Simulation summary

When LaRh5 (P6/mmm) is calculated with LAK, the density of states within about 0.2 eV of the Fermi level is 1.032 states/eV per atom. When In4AlP5 (Imm2) (at 2 GPa) is calculated with PBE, the volume is 24.4 Å³ per atom. When ZnCdSe$_{2}$ (#156) (+1.2% biaxial strain in the (0001) plane) is calculated with PBE, the strain normal to the (0001) plane is -0.808 %. When BP (#187) (-2% biaxial strain in the (0001) plane) is calculated with LDA (VWN), the electron effective mass is 0.29 electron masses. As measured, unstrained BP (zincblende, F-43m) has an electron mass of 0.67 m_e (300 K). When Mn$_{2}$AuAl (#47) (-0.75% biaxial strain in the (001) plane) is calculated with LDA, the magnetic moment is 1.36 μB per atom. We ran PBEsol on Nb2Ta3C5 (R3m) and found that its volume is 13.1 Å³ per atom. We ran MACE-MPA-0+D3(BJ) (machine-learned potential) on 1T-SnSSe and found that its lowest optical phonon at the zone centre (negative if imaginary) is 144.3 cm⁻¹. When WMoTe$_{4}$ (#6) is calculated with r²SCAN+rVV10+SOC, the density of states within about 0.4 eV of the Fermi level is 0.276 states/eV per atom. We ran PBE on Sn$_{2}$Si$_{6}$C$_{7}$Ge (#156) (+1.6% biaxial strain in the (0001) plane) and found that its strain normal to the (0001) plane is -0.695 %. When AlSn (P-6m2) (-1.5% uniaxial strain along [0001]) is calculated with PBE (remark: doubtful), the energy relative to the unstrained cell is 2.530 meV/atom. When GeSiN$_{2}$ (#156) is calculated with MACE-MPA-0+D3(BJ) (machine-learned potential), the volume is 12.9 Å³ per atom. We ran PBE0@PBE on In3AlN4 (Pm) (+1% uniaxial strain along [100]) and found that its theoretical band gap is 1.92 eV.